Simulation summary

According to GGA-PBE, orthorhombic Ba2ZrTiO6 (#38) (+0.5% [100] uniaxial strain) has a direction-averaged hole mass m_h (harmonic mean) of 1.354 m_e, an E_strained − E_unstrained of 0.207 meV atom⁻¹ and a σ_uniaxial (tensile > 0) of 1.027 GPa.